Within DFT (r2SCAN), an O atom (bonded to 2 In and 1 Ga; 3.34 Å from the defect) at an O vacancy holding two H (charge +2; as one H on metal and a hydroxyl; the missing O was bonded to 1 In and 2 Ga; nearest metals Ga at 1.7 Å, In at 2.2 Å, Ga at 2.5 Å, Zn at 3.0 Å and Ga at 3.5 Å) in low-density a-InGaZnO₄ model with ρ = 5.53 g·cm⁻³ (remark: not checked against measurements; a learned potential made the glass; without the cell's charged background, about 0.2 eV higher per unit of positive charge; with the core hole its sign may differ) is found to have an initial-state chemical shift of the O 1s binding energy from its mean in the defect-free film of 0.05 eV and an O 1s binding energy shift without final-state effects, relative to the same atom in the absence of the defect of 0.00 eV.